Simulation summary

1. 0.25 ML O(fcc)/Ir(111)-(2×2), surface Ir atom (bonded to 9 Ir, and to Cl of the adsorbate; 1.2 Å below the adsorbate-free surface's top heavy atom) beside intact adsorbed Cl2, adsorption density 0.98 nm⁻²: r2SCAN on r2SCAN+rVV10 geometries (remark: at best metastable, as a reacted form is lower) Ir Bader charge (ground state) 0.08 e, QTAIM charge of Ir in the presence of the core hole, including the hole's charge -0.09 e